* Rb2CdF4 (I4/mmm): WC V/N 19.2 Å3/atom